Simulation summary

[mBJ] cadmium telluride: mean electron mass = 0.14 electron masses [measured: electron mass = 0.096 m_e (298 K, density-of-states)]
[rSCAN] rhombohedral ordered In0.25Al0.75Sb (R3m) (remark: doubtful): mean electron mass = 0.20 electron masses
[DFT (r2SCAN)] cubic K3Bi (Fm-3m), at 1 GPa: mean electron mass = 0.12 electron masses
[DFT (PBE)] rhombohedral KRhO2 (R-3m): mean electron mass = 1.07 electron masses
[DFT (LDA)] zinc-blende InP (F-43m), -1% biaxial strain in the (111) plane: mean electron mass = 0.05 electron masses [measured: unstrained InP (zincblende, F-43m): electron mass = 0.078 m_e]
[DFT (PBEsol)] cubic zinc sulfide (F-43m), at the lattice parameters of ZnSe: mean electron mass = 0.14 electron masses [measured: unstrained ZnS (zincblende, F-43m): electron mass = 0.34 m_e (average mass at zone centre)]
[DFT (r2SCAN)] rhombohedral K4ZnAs2 (R-3m), at p = 0.5 GPa: mean electron mass = 0.27 electron masses
[MS2] cubic CsK2P (Fm-3m) (remark: doubtful): mean electron mass = 0.40 electron masses
[DFT (PBE)] cubic Ba4SeO3 (Pm-3m): mean electron mass = 0.48 electron masses
[DFT (PBEsol)] rock salt rubidium iodide (Fm-3m), at p = 1 GPa: mean electron mass = 0.31 electron masses [measured: RbI (Fm-3m) at ambient pressure: electron mass = 0.72 m_e (polaron mass, cyclotron resonance)]
[r²SCAN+rVV10] cubic calcium fluoride, under biaxial strain of -2% in the (001) plane: mean electron mass = 0.57 electron masses
[DFT (LDA)] tetragonal YScIn2N4 (P4mm): mean electron mass = 0.28 electron masses
[DFT (PBE)] cubic ordered Na1.75Li0.25O (P-43m): mean electron mass = 0.34 electron masses
[DFT (PBEsol)] cubic Mg3PbSe4 (P-43m), at the lattice parameters of Mg3HgSe4: mean electron mass = 0.54 electron masses
[WC] antifluorite lithium selenide, at p = 8 GPa: mean electron mass = 0.34 electron masses
[DFT (PBEsol)] trigonal HgCd2S3 (P3m1), at the lattice parameters of HgZn2S3: mean electron mass = 0.08 electron masses